DFT results

amorphous HfO2 with 6.7 OH per nm², reaction O-[C5H10F3Si]* + Hf(NMe2)4 → O-Hf(NMe2)3* + [C5H10F3Si]NMe2 (Hf(NMe2)4 = tetrakis(dimethylamido)hafnium) at a full inhibitor layer of (dimethylamino)dimethyl(3,3,3-trifluoropropyl)silane (bound by SiMe2(C2H4CF3)(NMe2) + H* → SiC5H10F3* + C2H7N; 1.7 per nm²), 1.19 nm² cell | r2SCAN+rVV10 (remark: not checked against measurements; one patch of a glass that a learned potential made; other bonds change too) | adsorbed-product state energy with respect to the isolated reactants -0.72 eV
methylated amorphous SiO2 with 2.8 Si-CH3/nm² and 1.4 OH/nm² (model of SiOCH), reaction O-H* + Co(iPr-amd)2 → O-Co(iPr-amd)* + HiPr-amd (Co(iPr-amd)2 = bis(N,N'-diisopropylacetamidinato)cobalt) at a full inhibitor layer of (dimethylamino)trimethylsilane (bound by SiMe3(NMe2) + H* → SiC3H9* + C2H7N; 0.7 per nm²), in-plane cell area 1.45 nm² | optB88-vdW//r2SCAN+rVV10 (remark: not checked against measurements; one patch of a glass that a learned potential made; the slab may have a lower form) | overall reaction energy, separated reactants to separated products 0.06 eV
bare Ru(0001), reaction HfCl4 → HfCl3* + Cl* at a full inhibitor layer of acetone (bound by acetone → C3H5O* + ½ H2; 4.4 per nm²), less one molecule per cell,, 1.57 nm² cell | optB88-vdW//r2SCAN+rVV10 (remark: not checked against measurements; the inhibitors move aside, over an unknown barrier) | adsorbed-product state energy with respect to the isolated reactants -1.38 eV
bare W(110), reaction MoO2(acac)2 → C10H13MoO6* + H* (by C-H scission; MoO2(acac)2 = bis(acetylacetonato)dioxomolybdenum) at a full inhibitor layer of acetic acid (bound by AcOH → C2H3O2* + ½ H2; 7.4 per nm²), less one molecule per cell,, 1.48 nm² cell | optB88-vdW//r2SCAN+rVV10 (remark: not checked against measurements; a product has no bond to the surface, and might desorb) | adsorbed-product state energy with respect to the isolated reactants -0.47 eV